Formula, Symmetry, System, Functional, Remark, Energy of substitution [eV]
Pa3As4, I-43d, "Bi substituting for As, 1 in 16", DFT-HSE06, doubtful: it includes the strain energy of another functional's geometry, 2.19
La₆Pd₁₃Zn₄, No. 229, "Pt-for-Pd substitution (6-fold site), sublattice concentration 1/26", MACE-MPA-0 (machine-learned potential), -, -0.75